According to DD-r2SCANH with spin-orbit coupling, Ba2PI [P-3m1] has a calculated band gap of 2.52 eV.

At the r²SCAN level, BaPd3P [P4/nmm] shows a calculated band gap of 0.00 eV.

At the r2SCAN+rVV10 level, LiCdInSe3 [Cm] shows a calculated band gap of 1.54 eV.

At the r²SCAN level, MgBC [P63/mmc] shows a calculated band gap of 0.00 eV.

According to HSE06+D3, YSeI [Pmmn] has a calculated band gap of 2.80 eV.

According to HSE06, NbO2Br (niobium dioxide bromide) [P21/m] has a calculated band gap of 2.71 eV.

According to HSE06, Sr2CuAsF2 [P63/mmc] has a calculated band gap of 1.14 eV.

At the DD-r2SCANH level, Li2HF [Pmc21] shows a calculated band gap of 8.06 eV.

According to r²SCAN, PrLuO3 [Pnma] (remark: 4f levels left out) has a calculated band gap of 4.99 eV.

According to HSE06, orthorhombic beryllium silicon nitride has a calculated band gap of 6.46 eV.

At the r²SCAN level, RbAg2P4 [I4/mmm] shows a calculated band gap of 0.00 eV.

At the GGA-PBEsol level, Ca2La3Ge3 [P63/mcm] shows a calculated band gap of 0.00 eV.